{"compound": "InScCS", "space_group": "#156", "method": "vdW-DF-cx", "average electron effective mass [m_0]": 1.26}
{"compound": "cadmium mercury selenide (CdHgSe₂)", "space_group": "#115", "system": "(001) in-plane biaxial strain of +1%, no out-of-plane cell relaxation", "method": "Stillinger-Weber (force field)", "frequency of the lowest Γ-point optical mode (negative values denote imaginary frequencies) [cm⁻¹]": 81.87}
{"compound": "tungsten vanadium sulfide (WVS₄)", "space_group": "#187", "system": "biaxial ε∥ = -0.5%, (0001) plane", "method": "PBE+D3(BJ)", "cell volume per atom [Å³ per atom]": 16.8}
{"compound": "magnesium cadmium zinc oxide (Mg₂CdZn₅O₈)", "space_group": "#8", "system": "biaxial ε∥ = -0.5%, (001) plane", "method": "GGA-PBEsol", "cell volume per atom [Å³ per atom]": 12.3}
{"compound": "Sn₂VS₂Se₄", "space_group": "#12", "method": "GGA-PBE", "density of states within about 0.2 eV of the Fermi energy [states/eV per atom]": 0.574, "near-EF spin polarization [%]": 58.68, "largest local magnetic moment (spin contribution) [μB]": 1.133}
{"compound": "NbSiC₂", "space_group": "#156", "method": "r2SCAN meta-GGA", "formation energy from the elements [eV per atom]": -0.08}
{"compound": "zirconium tungsten molybdenum nitride (ZrWMo₂N₄)", "space_group": "#10", "system": "pressurized to 3 GPa", "method": "r2SCAN meta-GGA", "cell volume per atom [Å³ per atom]": 10.5}
{"compound": "FeSeS", "space_group": "#31", "system": "biaxial ε∥ = +2.4%, (100) plane", "method": "GGA-PBEsol", "total energy per atom referenced to zero strain [meV per atom]": 15.71, "mean biaxial stress (tension positive) [GPa]": 7.081}